Computed values

formula  symmetry  case  theory  result
GdV$_{0.375}$Ti$_{0.625}$O$_3$  Pnma, No. 62  random alloy  r2SCAN+U  mixing energy -7.8 meV/atom; interaction parameter -0.167 eV per shared site; net spin moment 1.13 μB/atom; density 7.18 g/cm³; volume above Vegard's law 0.2 %
In$_{1.792}$La$_{0.208}$O$_3$  Ia-3, No. 206  random alloy  DFT-r2SCAN  mixing energy 33.4 meV/atom; interaction parameter 0.894 eV per shared site; density 6.91 g/cm³; volume above Vegard's law 0.0 %